Computed values

At the RS-DDH level, a neutral Mn vacancy (V_Mn) (site 2 of 2) in Na2MnSiSe4 in P-4 (32-atom simulation cell) shows a computed widest DOS gap near the Fermi level EF of 2.144 eV, a computed HOMO-LUMO energy gap ΔEHL of 0.945 eV, a cell spin magnetic moment of 5 μB and a largest single-site spin moment (m_max) of 4.539 μB. At the DFT (r2SCAN) level, the Ta2WAl (110) surface in P4/mmm (4.7 Å thick film) shows a surface energy of 2.3 J m⁻². According to HSEsol, CoNi3 in P-6m2 (remark: doubtful: the cells may be in different spin or electronic states, so their differences needn't come from the stated change) has a density of states within about 0.2 eV of the Fermi energy of 0.483 states/eV per atom, a DOS spin polarization near EF of -59.06 % and a largest single-site spin moment (m_max) of 2.119 μB. Experimentally, CoNi3 (Fm-3m) has an ordered moment of 1.9 μB (for Co, neutron diffraction). At the revM06 level, RbLiH2Br2Cl2 in C2 shows a computed band gap of 6.8 eV. At the hybrid DFT (HSE06) level, a 2D sheet of tin(II) sulfide in Cmc2_1 (N = 3 layers) shows a computed direct gap Eg,dir of 1.857 eV. In the lab, bulk SnS (orthorhombic, Pnma) shows a smallest direct gap of 1.3 eV (approximate). At the DFT-PBEsol level, Ag2Au6Sn in Imm2 shows a ΔEf of -0.1 eV atom⁻¹. According to DFT (r2SCAN), Au3In2Sb in Cmcm has a ΔEf of -0.2 eV atom⁻¹. According to DFT (r2SCAN), Zn2PSb3 in Cmc2_1 has an atomic volume of 27 A^3/atom.